Simulation summary

1. CaFeAuP [No. 129], 197Au Mössbauer spectrum: r²SCAN Au quadrupole splitting 4.78 mm/s, principal EFG component Vzz at the Au site 45.0 ×10²¹ V/m², gold electric field gradient (EFG) asymmetry parameter 0.07